With PET-OMat-S (machine-learned potential), we obtain for TiCuFeAl in F4̄3m, No. 216 a bulk modulus B of 132 GPa.
With rVV10, we obtain for C₂H₃P in Cmc2₁, No. 36 (at 4.5 GPa) a lowest optical phonon frequency at Γ (imaginary shown as negative) of 112.9 cm⁻¹.
Calculations on Re₂SSeTe₂ in R3m, No. 160 with r2SCAN+D3(BJ) yield a near-Fermi-level density of states (DOS, window half-width ≈ 0.2 eV) of 0.814 states/eV per atom.
Calculations on Co₃Ga in Cmcm, No. 63 (on the lattice of Co3Si) with GGA-PBEsol yield a bulk modulus B of 279 GPa.
With r²SCAN, we obtain for Fr₂KScCl₆ in Fm3̄m, No. 225 a V/N of 32.9 Å³/atom.
With GGA-PBEsol, we obtain for Sr2ZrTiN4 in P4mm (remark: doubtful) a conduction-band effective mass of 0.27 m_e.
Calculations on Co₃AuSn₆ in R3̄m, No. 166 with r²SCAN yield a density of 9.325 g/cm3, an average nearest-neighbour interatomic distance of 2.623 Å, an a of 4.182 Å, a unit cell dimension c of 38.31 Å and a mean bond length between the Co site and its 8 nearest neighbours of 2.646 Å.
With r²SCAN, we obtain for HoIn₂O₄Cl in P4/mmm, No. 123 (remark: doubtful: the cell isn't fully relaxed) a near-Fermi-level density of states (DOS, window half-width ≈ 0.2 eV) of 0.046 states/eV per atom, a spin polarisation near the Fermi level of -66.82 % and a maximum atom-resolved spin moment of 3.936 μ_B.